TeAsBr in C2/m, No. 12; rev-vdW-DF2; shear modulus (Hill average): 7.52 GPa; Young's modulus (Hill average): 20.50 GPa; Poisson's ratio (Hill average): 0.363
ZnPdLa₂Sb₂O₂ in P-4m2, No. 115; BLYP (remark: doubtful: it includes the strain energy of another functional's geometry); formation energy: -1.87 eV/atom